{"formula": "Ta7S12", "sg": "#12", "xc": "r2SCAN+rVV10", "gain of a spin spiral over the lowest collinear order [meV per magnetic atom]": 0.0, "angle from collinear of the spiral's nearest spins that turn [°]": 0.00, "twist of the spin spiral [° per nm]": 0}
{"formula": "ScZrMn2Si2", "sg": "#14", "xc": "r²SCAN", "gain of a spin spiral over the lowest collinear order [meV per magnetic atom]": 0.0, "twist of the spin spiral [° per nm]": 0, "angle from collinear of the spiral's nearest spins that turn [°]": 0.00}
{"formula": "Bi6IrO12", "sg": "#2", "xc": "r²SCAN", "gain of a spin spiral over the lowest collinear order [meV per magnetic atom]": 0.0, "twist of the spin spiral [° per nm]": 0, "angle from collinear of the spiral's nearest spins that turn [°]": 0.00, "share of a twist's cost that competing couplings take away [%]": 25}
{"formula": "Sr2RhO5", "sg": "Pnma", "xc": "r²SCAN", "gain of a spin spiral over the lowest collinear order [meV per magnetic atom]": 1.0, "twist of the spin spiral [° per nm]": 199, "period of the spin spiral [Å]": 18, "angle from collinear of the spiral's nearest spins that turn [°]": 89}
{"formula": "Y8Cu4MnFe3O20", "sg": "Pm", "xc": "r2SCAN+U", "gain of a spin spiral over the lowest collinear order [meV per magnetic atom]": 2.3, "angle from collinear of the spiral's nearest spins that turn [°]": 79}
{"formula": "YIr2O6", "sg": "#162", "xc": "r²SCAN", "gain of a spin spiral over the lowest collinear order [meV per magnetic atom]": 0.0, "share of a twist's cost that competing couplings take away [%]": 0.00, "angle from collinear of the spiral's nearest spins that turn [°]": 0.00, "twist of the spin spiral [° per nm]": 0}
{"formula": "orthorhombic CuGeO3", "sg": "Pmma", "xc": "r2SCAN+U", "gain of a spin spiral over the lowest collinear order [meV per magnetic atom]": 0.0, "twist of the spin spiral [° per nm]": 0, "angle from collinear of the spiral's nearest spins that turn [°]": 0.00, "share of a twist's cost that competing couplings take away [%]": 80}
{"formula": "MnCo8", "sg": "#139", "xc": "r²SCAN", "gain of a spin spiral over the lowest collinear order [meV per magnetic atom]": 0.0, "share of a twist's cost that competing couplings take away [%]": 15, "angle from collinear of the spiral's nearest spins that turn [°]": 0.00, "twist of the spin spiral [° per nm]": 0}